DFT results

[PBEsol on HSE06 geometries] a-Al2O3-coated a-In3GaZn2O8, interstitial H (charge +1; 6.8 Å into the amorphous In3GaZn2O8 from the interface; nearest its centre are H at 0.0 Å, O at 1.0 Å and O at 1.7 Å) in a stack (remark: atoms' shifts narrowly missed their lab check; one small model of the interface): initial-state In 3d binding-energy shift caused by the defect (one atom 2.7 Å from the defect's centre, the lower in value of 2 sorts there) = 0.19 eV, initial-state In 3d binding-energy shift caused by the defect (one atom 2.7 Å from the defect's centre, the higher in value of 2 sorts there) = 0.55 eV, initial-state O 1s binding-energy shift caused by the defect (mean over 2 atoms 2.9 Å from the defect's centre) = 0.24 eV, initial-state In 3d binding-energy shift caused by the defect (one atom 3.0 Å from the defect's centre) = 0.26 eV, initial-state O 1s binding-energy shift caused by the defect (one atom 3.2 Å from the defect's centre) = 0.24 eV, initial-state O 1s binding-energy shift caused by the defect (one atom 3.4 Å from the defect's centre) = 0.18 eV
[PBEsol on HSE06 geometries] a-HfO2-coated a-In3GaZn2O8, O vacancy (charge +2; 0.7 Å into the amorphous In3GaZn2O8 from the interface; nearest its centre are O at 1.9 Å, O at 2.3 Å and Hf at 2.3 Å) in a stack (remark: atoms' shifts narrowly missed their lab check; one small model of the interface): initial-state In 3d binding-energy shift caused by the defect (one atom 2.5 Å from the defect's centre, the higher in value of 2 sorts there) = 0.55 eV, initial-state O 1s binding-energy shift caused by the defect (one atom 2.8 Å from the defect's centre, the lower in value of 2 sorts there) = 0.45 eV, initial-state O 1s binding-energy shift caused by the defect (one atom 2.8 Å from the defect's centre, the higher in value of 2 sorts there) = 0.54 eV, initial-state O 1s binding-energy shift caused by the defect (one atom 3.0 Å from the defect's centre) = 0.31 eV, initial-state O 1s binding-energy shift caused by the defect (one atom 3.1 Å from the defect's centre) = 0.37 eV, initial-state O 1s binding-energy shift caused by the defect (mean over 2 atoms 3.2 Å from the defect's centre) = 0.24 eV